DFT results

According to r2SCAN+rVV10, the reaction Si-N + H2O → Si-OH + H-N of one molecule with one Si-N bond in hydrogenated amorphous silicon carbonitride (SiCN:H) with 39% H (modelled as Si36N22C28H54) (at one 1.72 Å bond picked as typical, with the attacked Si bonded to 3 N and 1 C, and the leaving N to 1 H and 2 Si at angles of 118° and 128° to the bond) (remark: the glass is a bond-switching model) has a calculated E_g (Γ point, unreacted cell without the molecule) of 4.08 eV, a calculated HOMO–LUMO gap of the reactant-complex cell at Γ of 4.04 eV and a calculated Γ-point band gap of the product supercell of 4.03 eV.
According to PBE0-D3(BJ) on r2SCAN+rVV10 geometries, the reaction P=O + HF → P(F)-OH of one molecule with one P=O bond in Si₃₂P₄O₇₄ model of phosphosilicate glass with one phosphorus atom per eight silicon atoms (for one 1.46 Å P=O bond chosen for a low-energy transition state, attacked P bonded to 4 O, double-bonded O to 1 P) (remark: the glass is a bond-switching model) has a calculated E_g (Γ point, unreacted cell without the molecule) of 7.32 eV, a calculated HOMO–LUMO gap of the reactant-complex cell at Γ of 7.28 eV and a calculated Γ-point band gap of the product supercell of 7.34 eV.
According to PBE0-D3(BJ) on r2SCAN+rVV10 geometries, the reaction Si-O + H2O → Si-OH + H-O of one molecule with one Si-O bond in Si₂₇C₁₈O₄₅H₅₄ model of organosilicate glass (SiCOH) with a methyl-to-silicon ratio of 2:3 (one bond chosen as representative, 1.61 Å long, coordination 4 O at the attacked Si and 2 Si at the leaving O, angle at that O 145°) (remark: the glass is a bond-switching model) has a calculated E_g (Γ point, unreacted cell without the molecule) of 7.88 eV, a calculated HOMO–LUMO gap of the reactant-complex cell at Γ of 7.87 eV, a calculated E_g (Γ point, TS) of 7.86 eV and a calculated Γ-point band gap of the product supercell of 7.90 eV.